compound & symmetry & case & functional & result \\
\hline
PON (phosphorus oxynitride) & Cc, no. 9 & - & r2SCAN & lattice contribution to the thermal conductivity along a at room temperature (Boltzmann transport, r2SCAN functional) 4.15 W m-1 K-1; κL along b at room temperature (r2SCAN, phonon BTE) 2.36 W m-1 K-1; lattice thermal conductivity along [001] at room temperature obtained by solving the BTE with r2SCAN force constants 4.38 W m-1 K-1; thermal-conductivity-weighted median phonon mean free path at room temperature from r2SCAN BTE calculations 3.5 nm; average LTC at room temperature excluding isotope scattering, from r2SCAN Boltzmann transport calculations 3.64 W m-1 K-1; four-phonon scattering rate of heat-carrying phonons normalized to their total rate at room temperature (Boltzmann equation, r2SCAN functional) 26.0 % \\
WY₂N₄(112) surface & Pnma, no. 62 & - & r2SCAN & γ_surf 1.6 J/m² \\
ZrPtGe & F-43m & gap: G0W0, wavelength: 365, period: 100, width: 30, height: 150 & r²SCAN with the gap of G0W0@r²SCAN, with independent particles & Re(ñ) of the film at 365 nm 3.87; 365 nm k value of the film 3.47 \\
Ag₃Mg & P4/mmm, no. 123 & spin-orbit: if heavy & r2SCAN & ρph(300 K) along the best-conducting direction (r2SCAN, SOC-corrected where applicable) 3.44 uOhm cm; resistivity anisotropy ρ_max/ρ_min (r2SCAN, with any spin-orbit correction) 1.08; phonon contribution to the resistivity at 77 K from Ziman's formula with the r2SCAN functional and any spin-orbit coupling (SOC) correction 0.65 uOhm cm; phonon-limited TCR at room temperature (r2SCAN, including any SOC correction) 0.353 % per K; electron mean free time in the Drude model at room temperature 20.4 fs; r2SCAN plasma frequency 8.24 eV \\
Al3(As4O6)(AsO4)3 & P-43n & window: 120 400 & r2SCAN & position of the strongest Raman peak between 120 and 400 cm⁻¹ 360 1/cm; Raman scattering efficiency of the strongest peak in the 120–400 cm⁻¹ range 115.6 10⁻⁹ per cm and steradian; Raman efficiency summed over all non-longitudinal modes between 120 and 400 cm⁻¹ 275.7 10⁻⁹ per cm and steradian; area of the most intense Raman band in the 120–400 cm⁻¹ range as a percentage of the full-spectrum area 26 %; maximum zone-center phonon frequency without the nonanalytic correction 1080 1/cm \\
Au₂MgO₄ & C2/c, no. 15 & - & r²SCAN with the gap of HSE06, with independent particles & 193 nm k value of the film 1.41; Re(ñ) of the film at 193 nm 2.05 \\
half-Heusler SnPtTh & - & - & r2SCAN & K0 117 GPa \\
FeNaH₃ & Pm3̄m, no. 221 & - & r2SCAN & net magnetic moment μ 0.0 μB per atom \\